Calculated properties

sigma-phase Ta2Al, uniaxial [110] strain of +1%
functional: MACE-MPA-0 (machine-learned potential)
strain energy E_s: 1.164 meV/atom
uniaxial tensile stress (negative in compression): 2.181 GPa

PbCd5Se6 in P3m1, under biaxial strain of +2.4% in the (0001) plane
functional: PET-OMAD-S (machine-learned potential)
strain energy E_s: 7.156 meV/atom
mean in-plane stress (negative in compression): 1.567 GPa

FeRuCo2Ni2 in Pm, under uniaxial strain of +2% in the [010] direction, other dimensions fixed
functional: PET-OMat-S (machine-learned potential)
strain energy E_s: 4.038 meV/atom
uniaxial tensile stress (negative in compression): 5.534 GPa

ZrTi3O8 in P-4m2, uniaxial [001] strain of +1.5%
functional: GFN1-xTB (tight binding)
strain energy E_s: 0.448 meV/atom
uniaxial tensile stress (negative in compression): 0.866 GPa

BaSnGe3O9 in P-6c2, +2.4% biaxial strain in the (10-10) plane
functional: DFT-PBEsol
strain energy E_s: 8.475 meV/atom
mean in-plane stress (negative in compression): 3.852 GPa

Ni5Al3 in Cmmm, under biaxial strain of -3% in the (001) plane
functional: DFT-PBEsol
remark: doubtful
strain energy E_s: 20.92 meV/atom

InSbSeTe2 in R3m, uniaxial [1-100] strain of -1.5%
functional: DFT (LDA)
strain energy E_s: 1.207 meV/atom
uniaxial tensile stress (negative in compression): -0.910 GPa

Sn2GeSi2 in Imm2, uniaxial [100] strain of +1.2%
functional: PET-OMAD-S (machine-learned potential)
strain energy E_s: 0.757 meV/atom
uniaxial tensile stress (negative in compression): 0.776 GPa

bronze-phase TiO2, uniaxial [010] strain of -1.5%
functional: PET-MAD-S 1.6 (machine-learned potential)
strain energy E_s: 1.920 meV/atom
uniaxial tensile stress (negative in compression): -3.465 GPa

LiSbS2 in C2/c, +1.6% uniaxial strain along [010]
functional: r2SCAN+D3(BJ)
strain energy E_s: 0.732 meV/atom
uniaxial tensile stress (negative in compression): 0.717 GPa

SnSi7 in Pm, under biaxial strain of +0.75% in the (100) plane
functional: DFT-PBE
strain energy E_s: 1.469 meV/atom
mean in-plane stress (negative in compression): 1.404 GPa

InGaN2 in P3m1, under biaxial strain of -1.2% in the (0001) plane
functional: MACE-MPA-0 (machine-learned potential)
strain energy E_s: 3.047 meV/atom
mean in-plane stress (negative in compression): -2.981 GPa

ScInGa2O6 in R3, under biaxial strain of +2.4% in the (0001) plane
functional: DFT-PBEsol
strain energy E_s: 14.10 meV/atom
mean in-plane stress (negative in compression): 8.808 GPa

Nb3CN2 in P-3m1, under biaxial strain of +1.2% in the (0001) plane
functional: PET-MAD-S 1.6 (machine-learned potential)
strain energy E_s: 2.036 meV/atom
mean in-plane stress (negative in compression): 2.523 GPa

MoAg6 in Fm-3m, -1% uniaxial strain along [111]
functional: EAM (force field)
strain energy E_s: 0.748 meV/atom
uniaxial tensile stress (negative in compression): -1.265 GPa

cubic perovskite RbZnF3 in Pm-3m, +0.5% biaxial strain in the (111) plane
functional: SevenNet-l3i5 (machine-learned potential)
strain energy E_s: 0.289 meV/atom
mean in-plane stress (negative in compression): 0.627 GPa